Crystal, System, Functional, Remark, Result
amorphous In-Ga-Zn oxide (In:Ga:Zn = 4:1:1), "In atom (neighbours O at 2.11, 2.12, 2.14, 2.19, 2.24 and 2.38 Å; nearest metal In at 3.13 Å; 4.39 Å from the defect) at an O vacancy holding one H (charge 0; as H on metal; the missing O was bonded to 3 In and 1 Zn; nearest metals In at 1.9 Å, Ga at 1.9 Å, In at 2.5 Å, In at 3.0 Å and Zn at 3.0 Å)", DFT (r2SCAN), a learned potential made the glass; the structure isn't a minimum in HSE06; it may ionize in a larger cell; this form is never the stable one in HSE06, local s spin magnetization inside the PAW sphere 0.001 electrons; p-orbital spin population in the atom's PAW sphere 0.000 electrons; nd↑ − nd↓ in the atom's PAW sphere 0.000 electrons
a-In–Ga–Zn–O with cation ratio In:Ga:Zn = 1:4:1, "In atom (neighbours O at 2.10, 2.13, 2.13, 2.16 and 2.27 Å; nearest metal Ga at 3.26 Å; 5.17 Å from the defect) at an O vacancy (charge +1; the missing O was bonded to 1 Ga and 2 Zn; nearest metals Zn at 1.6 Å, Ga at 2.0 Å, Zn at 2.2 Å, Ga at 3.2 Å and In at 3.6 Å)", LAK on r²SCAN geometries, a learned potential made the glass; this form is never the stable one in HSE06, local s spin magnetization inside the PAW sphere 0.003 electrons; p-orbital spin population in the atom's PAW sphere 0.002 electrons; nd↑ − nd↓ in the atom's PAW sphere 0.001 electrons
a-In–Ga–Zn–O with cation ratio In:Ga:Zn = 1:3:2, "H atom (neighbours Ga at 1.63 Å (which has 3 O), In at 2.25 Å (4 O); nearest O at 2.75 and 2.75 Å) at an O vacancy holding one H (charge 0; as H on metal; the missing O was bonded to 2 In and 1 Ga; nearest metals In at 1.7 Å, In at 2.0 Å, Ga at 2.2 Å, Zn at 3.4 Å and Zn at 3.5 Å)", HSE06 on r²SCAN geometries, a learned potential made the glass; this form is never the stable one in HSE06, local s spin magnetization inside the PAW sphere 0.035 electrons
amorphous InGaZnO4 of low density (5.53 g/cm³), "O atom (neighbours Zn at 1.98 Å (which has 4 O), In at 2.05 Å (4 O), In at 2.11 Å (5 O); 2.74 Å from the defect) at an O vacancy (charge +1; the missing O was bonded to 1 In and 2 Ga; nearest metals Ga at 1.7 Å, In at 1.8 Å, Ga at 2.5 Å, Zn at 3.4 Å and In at 3.4 Å)", DFT (r2SCAN), a learned potential made the glass; this form is never the stable one in HSE06, local s spin magnetization inside the PAW sphere 0.005 electrons; p-orbital spin population in the atom's PAW sphere 0.089 electrons
amorphous gallium zinc oxide with an atomic Ga:Zn ratio of 1:5, "Zn atom (neighbours O at 1.95, 2.00, 2.01 and 2.02 Å; nearest metal Ga at 2.84 Å; 4.79 Å from the defect) at an O vacancy (charge +1; the missing O was bonded to 1 Ga and 2 Zn; nearest metals Ga at 1.7 Å, Zn at 1.9 Å, Zn at 2.3 Å, Zn at 3.3 Å and Zn at 3.6 Å)", HSE06 on r²SCAN geometries, a learned potential made the glass; the structure isn't a minimum in HSE06; this form is never the stable one in HSE06, local s spin magnetization inside the PAW sphere 0.002 electrons; p-orbital spin population in the atom's PAW sphere 0.002 electrons; nd↑ − nd↓ in the atom's PAW sphere 0.002 electrons
amorphous indium zinc oxide with an atomic In:Zn ratio of 1:3, "O atom (neighbours Zn at 1.96 Å (which has 4 O), Zn at 1.99 Å (5 O), Zn at 2.00 Å (4 O), In at 2.34 Å (6 O); 3.44 Å from the defect) at an O vacancy (charge +1; the missing O was bonded to 2 In and 2 Zn; nearest metals Zn at 1.8 Å, Zn at 2.3 Å, In at 2.4 Å, In at 2.6 Å and Zn at 2.8 Å)", LAK on r²SCAN geometries, a learned potential made the glass; it may ionize in a larger cell; this form is never the stable one in HSE06, local s spin magnetization inside the PAW sphere 0.005 electrons; p-orbital spin population in the atom's PAW sphere 0.043 electrons
amorphous indium zinc oxide with an atomic In:Zn ratio of 1:1, "O atom (neighbours Zn at 1.97 Å (which has 4 O), In at 2.15 Å (5 O), In at 2.22 Å (6 O), In at 2.28 Å (5 O); 5.39 Å from the defect) at an O vacancy holding one H (charge 0; as H on metal; the missing O was bonded to 2 In and 2 Zn; nearest metals In at 2.0 Å, Zn at 2.1 Å, In at 2.2 Å, Zn at 2.3 Å and Zn at 3.0 Å)", HSE06 on r²SCAN geometries, a learned potential made the glass; it may ionize in a larger cell; this form is never the stable one in HSE06, local s spin magnetization inside the PAW sphere 0.006 electrons; p-orbital spin population in the atom's PAW sphere 0.063 electrons
a-In–Ga–Zn–O with cation ratio In:Ga:Zn = 2:3:1, "In atom (neighbours O at 2.11, 2.12, 2.16, 2.16 and 2.21 Å; nearest metal Ga at 3.02 Å; 2.36 Å from the defect) at an O vacancy holding two H (charge +1; as H2; the missing O was bonded to 1 In, 2 Ga and 1 Zn; nearest metals Ga at 2.1 Å, Ga at 2.3 Å, In at 2.4 Å, Zn at 2.8 Å and Ga at 3.4 Å)", LAK on r²SCAN geometries, a learned potential made the glass; this form is never the stable one in HSE06, local s spin magnetization inside the PAW sphere 0.014 electrons; p-orbital spin population in the atom's PAW sphere 0.014 electrons; nd↑ − nd↓ in the atom's PAW sphere 0.007 electrons
amorphous gallium zinc oxide with an atomic Ga:Zn ratio of 5:1, "Ga atom (neighbours O at 1.86, 1.87, 1.91 and 1.91 Å; nearest metal Ga at 2.84 Å; 1.83 Å from the defect) at an O vacancy (charge +1; the missing O was bonded to 3 Ga; nearest metals Ga at 1.7 Å, Ga at 1.8 Å, Ga at 2.3 Å, Ga at 3.4 Å and Ga at 3.4 Å)", LAK on r²SCAN geometries, a learned potential made the glass; this form is never the stable one in HSE06, local s spin magnetization inside the PAW sphere 0.016 electrons; p-orbital spin population in the atom's PAW sphere 0.028 electrons; nd↑ − nd↓ in the atom's PAW sphere 0.016 electrons
a-In–Ga–Zn–O with cation ratio In:Ga:Zn = 2:1:1, "In atom (neighbours O at 2.08, 2.11, 2.20, 2.20 and 2.32 Å; nearest metal Zn at 3.14 Å; 2.27 Å from the defect) at an O vacancy (charge +1; the missing O was bonded to 2 In and 2 Zn; nearest metals Zn at 2.2 Å, In at 2.2 Å, In at 2.3 Å, Zn at 2.5 Å and Zn at 3.5 Å)", LAK on r²SCAN geometries, a learned potential made the glass; it may ionize in a larger cell; this form is never the stable one in HSE06, local s spin magnetization inside the PAW sphere 0.029 electrons; p-orbital spin population in the atom's PAW sphere 0.022 electrons; nd↑ − nd↓ in the atom's PAW sphere 0.008 electrons
amorphous gallium zinc oxide with an atomic Ga:Zn ratio of 1:1, "Ga atom (neighbours O at 1.81, 1.85, 1.91 and 1.94 Å; nearest metal Ga at 2.87 Å; 3.19 Å from the defect) at interstitial H (charge 0; as H on metal; nearest metals Zn at 1.8 Å, Zn at 1.9 Å, Ga at 2.5 Å, Ga at 3.2 Å and Zn at 3.5 Å)", LAK on r²SCAN geometries, a learned potential made the glass; the structure isn't a minimum in HSE06; this form is never the stable one in HSE06, local s spin magnetization inside the PAW sphere -0.002 electrons; p-orbital spin population in the atom's PAW sphere -0.002 electrons; nd↑ − nd↓ in the atom's PAW sphere 0.001 electrons
amorphous indium zinc oxide with an atomic In:Zn ratio of 1:2, "Zn atom (neighbours O at 1.95, 1.99 and 2.00 Å; H at 1.64 and 1.85 Å; nearest metal Zn at 2.80 Å; 1.64 Å from the defect) at an O vacancy holding two H (charge +1; as two H on metals; the missing O was bonded to 1 In and 3 Zn; nearest metals Zn at 1.7 Å, In at 1.9 Å, Zn at 2.2 Å, Zn at 2.7 Å and In at 3.2 Å)", HSE06 on r²SCAN geometries, a learned potential made the glass; this form is never the stable one in HSE06, local s spin magnetization inside the PAW sphere -0.012 electrons; p-orbital spin population in the atom's PAW sphere -0.002 electrons; nd↑ − nd↓ in the atom's PAW sphere 0.087 electrons
a-In–Ga–Zn–O with cation ratio In:Ga:Zn = 5:1:6, "In atom (neighbours O at 2.08, 2.12, 2.13, 2.15 and 2.17 Å; nearest metal Zn at 3.02 Å; 4.37 Å from the defect) at an O vacancy holding one H (charge 0; as H on metal; the missing O was bonded to 2 In and 2 Zn; nearest metals In at 1.8 Å, In at 2.0 Å, In at 2.5 Å, Zn at 2.5 Å and Zn at 2.8 Å)", HSE06 on r²SCAN geometries, a learned potential made the glass; it may ionize in a larger cell; this form is never the stable one in HSE06, local s spin magnetization inside the PAW sphere 0.002 electrons; p-orbital spin population in the atom's PAW sphere 0.002 electrons; nd↑ − nd↓ in the atom's PAW sphere 0.001 electrons
amorphous Ga2O3, "Ga atom (neighbours O at 1.82, 1.83, 1.89 and 1.93 Å; nearest metal Ga at 3.08 Å; 2.25 Å from the defect) at interstitial H (charge 0; as H on metal; nearest metals Ga at 1.8 Å, Ga at 2.2 Å, Ga at 2.6 Å, Ga at 2.8 Å and Ga at 3.4 Å)", LAK on r²SCAN geometries, a learned potential made the glass; this form is never the stable one in HSE06, local s spin magnetization inside the PAW sphere -0.006 electrons; p-orbital spin population in the atom's PAW sphere -0.009 electrons; nd↑ − nd↓ in the atom's PAW sphere 0.000 electrons
amorphous Ga-Zn oxide (Ga:Zn = 2:1), "Zn atom (neighbours O at 1.93, 1.94, 1.96 and 1.99 Å; nearest metal Ga at 3.02 Å; 4.93 Å from the defect) at an O vacancy (charge +1; the missing O was bonded to 2 Ga and 2 Zn; nearest metals Ga at 2.2 Å, Ga at 2.3 Å, Zn at 2.4 Å, Zn at 2.6 Å and Ga at 3.5 Å)", DFT (r2SCAN), a learned potential made the glass; this form is never the stable one in HSE06, local s spin magnetization inside the PAW sphere 0.002 electrons; p-orbital spin population in the atom's PAW sphere 0.002 electrons; nd↑ − nd↓ in the atom's PAW sphere 0.002 electrons
a-In–Ga–Zn–O with cation ratio In:Ga:Zn = 1:2:1, "O atom (neighbours Ga at 1.82 Å (which has 4 O), In at 2.21 Å (4 O), In at 2.24 Å (6 O); 4.9 Å from the defect) at an O vacancy holding one H (charge 0; as H on metal; the missing O was bonded to 1 In and 2 Ga; nearest metals Ga at 1.9 Å, Ga at 1.9 Å, Zn at 3.0 Å, Ga at 3.1 Å and Ga at 3.2 Å)", HSE06 on r²SCAN geometries, a learned potential made the glass; this form is never the stable one in HSE06, local s spin magnetization inside the PAW sphere 0.007 electrons; p-orbital spin population in the atom's PAW sphere 0.048 electrons
amorphous indium gallium oxide with an atomic In:Ga ratio of 3:1, "O atom (neighbours In at 2.04 Å (which has 6 O), In at 2.09 Å (5 O), In at 2.13 Å (6 O); 3.0 Å from the defect) at an O vacancy (charge +1; the missing O was bonded to 1 In and 2 Ga; nearest metals Ga at 1.7 Å, Ga at 2.2 Å, In at 2.2 Å, In at 3.2 Å and Ga at 3.2 Å)", HSE06 on r²SCAN geometries, a learned potential made the glass; this form is never the stable one in HSE06, local s spin magnetization inside the PAW sphere 0.004 electrons; p-orbital spin population in the atom's PAW sphere 0.044 electrons
amorphous indium zinc oxide with an atomic In:Zn ratio of 2:1, "In atom (neighbours O at 2.08, 2.11, 2.19, 2.20, 2.34 and 2.35 Å; nearest metal In at 3.12 Å; 6.65 Å from the defect) at an O vacancy holding one H (charge 0; as H on metal; the missing O was bonded to 4 In; nearest metals In at 2.0 Å, In at 2.2 Å, In at 2.2 Å, In at 2.7 Å and Zn at 3.6 Å)", DFT (r2SCAN), a learned potential made the glass; it may ionize in a larger cell; this form is never the stable one in HSE06, local s spin magnetization inside the PAW sphere 0.003 electrons; p-orbital spin population in the atom's PAW sphere 0.001 electrons; nd↑ − nd↓ in the atom's PAW sphere 0.001 electrons
amorphous In-Ga-Zn oxide (In:Ga:Zn = 3:2:1), "O atom (neighbours In at 2.07 Å (which has 4 O), In at 2.11 Å (4 O), In at 2.29 Å (6 O); 3.65 Å from the defect) at an O vacancy (charge +1; the missing O was bonded to 1 In, 2 Ga and 1 Zn; nearest metals In at 2.0 Å, Ga at 2.0 Å, Zn at 2.5 Å, Ga at 2.5 Å and Ga at 3.5 Å)", DFT (r2SCAN), a learned potential made the glass; this form is never the stable one in HSE06, local s spin magnetization inside the PAW sphere 0.003 electrons; p-orbital spin population in the atom's PAW sphere 0.078 electrons
amorphous indium gallium oxide with an atomic In:Ga ratio of 1:5, "O atom (neighbours Ga at 1.82 Å (which has 4 O), Ga at 1.87 Å (3 O), Ga at 2.03 Å (5 O); 3.07 Å from the defect) at an O vacancy (charge +1; the missing O was bonded to 3 Ga; nearest metals Ga at 1.7 Å, Ga at 1.9 Å, Ga at 2.3 Å, In at 3.5 Å and Ga at 3.7 Å)", HSE06 on r²SCAN geometries, a learned potential made the glass; this form is never the stable one in HSE06, local s spin magnetization inside the PAW sphere 0.003 electrons; p-orbital spin population in the atom's PAW sphere 0.063 electrons
a-In–Ga–Zn–O with cation ratio In:Ga:Zn = 4:2:3, "Zn atom (neighbours O at 1.93, 1.95, 1.96 and 1.99 Å; nearest metal Zn at 2.99 Å; 4.02 Å from the defect) at interstitial H (charge 0; as H on metal; nearest metals Zn at 1.8 Å, Ga at 2.6 Å, Zn at 2.8 Å, In at 2.8 Å and In at 3.1 Å)", DFT (r2SCAN), a learned potential made the glass; the structure isn't a minimum in HSE06; this form is never the stable one in HSE06, local s spin magnetization inside the PAW sphere 0.000 electrons; p-orbital spin population in the atom's PAW sphere 0.003 electrons; nd↑ − nd↓ in the atom's PAW sphere 0.007 electrons
a-In–Ga–Zn–O with cation ratio In:Ga:Zn = 5:1:3, "O atom (neighbours Zn at 1.87 Å (which has 3 O), Zn at 2.01 Å (4 O), In at 2.16 Å (5 O), In at 2.34 Å (6 O); 3.56 Å from the defect) at an O vacancy (charge +1; the missing O was bonded to 2 In, 1 Ga and 1 Zn; nearest metals Ga at 1.8 Å, Zn at 2.0 Å, In at 2.5 Å, In at 3.0 Å and Ga at 3.5 Å)", HSE06 on r²SCAN geometries, a learned potential made the glass; this form is never the stable one in HSE06, local s spin magnetization inside the PAW sphere 0.003 electrons; p-orbital spin population in the atom's PAW sphere 0.055 electrons
amorphous In-Ga-Zn oxide (In:Ga:Zn = 1:1:4), "Zn atom (neighbours O at 1.92, 1.95, 1.99 and 2.12 Å; nearest metal Ga at 2.87 Å; 2.28 Å from the defect) at an O vacancy holding one H (charge 0; as H on metal; the missing O was bonded to 4 Zn; nearest metals Zn at 1.5 Å, Zn at 2.3 Å, Zn at 2.9 Å, Zn at 3.1 Å and Zn at 3.2 Å)", LAK on r²SCAN geometries, a learned potential made the glass; it may ionize in a larger cell; this form is never the stable one in HSE06, local s spin magnetization inside the PAW sphere 0.002 electrons; p-orbital spin population in the atom's PAW sphere 0.003 electrons; nd↑ − nd↓ in the atom's PAW sphere 0.008 electrons